Within PET-OMAD-S (machine-learned potential), Ba₂ZnAsSb [Cmc2₁, No. 36] is found to have a formation enthalpy of -0.88 eV per atom.
TiNb₂Mo [Immm, No. 71] was studied in hybrid DFT (HSE06) (remark: doubtful: it includes the strain energy of another functional's geometry), where its formation enthalpy equals -0.05 eV per atom.
Within MACE-MPA-0 (machine-learned potential), Cd2SiO4 [I4/mmm] is found to have a formation enthalpy of -1.71 eV per atom.
Within MACE-MPA-0 (machine-learned potential), Ti₂Ta₅ [R3̄m, No. 166] is found to have a formation enthalpy of 0.05 eV per atom.